Computed values

r2SCAN+rVV10 run on FE Hf₀.₅Zr₀.₅O₂(111) (Pca2_1) between (111)-oriented platinum plates with no voltage across them, 6 cation planes thick, ordered alloy, fcc Pt strained to fit the film, abrupt single-domain model, polarization counted from cubic fluorite, with W in place of all the outermost cations and 1 O added for each outermost cation at its top interface, polarized toward the top interface, planes counted from the interface that the polarization points away from (remark: not checked against measurements; an electrode reconstructed; the film became distorted at an interface) finished: density of states at the Fermi level in cation plane 1 = 0.029 per eV per cation, density of states at the Fermi level in cation plane 2 = 0.0018 per eV per cation, density of states at the Fermi level in cation plane 3 = 9.9e-05 per eV per cation, density of states at the Fermi level in cation plane 4 = 0.00017 per eV per cation, density of states at the Fermi level in cation plane 5 = 0.0025 per eV per cation, density of states at the Fermi level in cation plane 6 = 0.084 per eV per cation
HISS + one-dimensional multiphonon theory with HSE06 coupling run on β-Si₃N₄, C-vacancy pair (C_{Si}–V_{N}), N site, CN = 3 (Si), d_avg = 1.73 Å, M = 0 μB (q = +1), 1 μB (q = 0) (remark: such values missed their lab check badly, and real capture can be far faster) finished: direct multiphonon capture cross-section at 300 K (hole capture at charge 0) = 1.3e-21 cm²